Simulation summary

crystal; symmetry; case; method; N(E) within ~0.4 eV of EF [states/eV per atom]
indium gallium aluminum arsenide (InGa₂AlAs₄); C2/m, no. 12; Al_Ga⁰, 32-atom cell; r2SCAN; 0.336